Calculated properties

C$_{16}$H$_{14}$O$_{4}$S (P-1)
functional: r2SCAN+rVV10
calculated smallest direct gap: 3.04 eV